the reaction CH3NC(CH)O* + O* → CH3NC(C)O* + OH* on Ru(10-11) by r2SCAN+rVV10//rev-vdW-DF2 (remark: not checked against measurements) -> ΔE of reaction with adsorbates at infinite separation 0.09 eV
Mo (110), bare, reaction C3H9Si* + H2 → C3H10Si + H* at a full inhibitor layer of chlorotrimethylsilane (bound by SiMe3Cl → SiC3H9* + Cl*; 2.0 per nm²), surface cell area 1.54 nm² by r2SCAN+rVV10 (remark: this method missed its lab check on layers' densities and losses) -> reaction energy including product desorption, relative to the separated reactants 0.48 eV